First-principles data

1. single Ru adatom on the Ta(110) surface alloy with 25 at.% Mn in the outermost layer: PBEsol (remark: the clean slab's structure differs between functionals; the added element's arrangement is assumed) closest Ta separation at the diffusion saddle point (lowest-barrier hop) 2.34 Å, saddle-point height over the outermost atom of the clean surface, lowest-energy hopping path 1.78 Å, q_Bader at the saddle point of the easiest hop -0.76 e, magnitude of the adatom's Hirshfeld spin moment at the transition state of the lowest-barrier hop 0.07 μ_B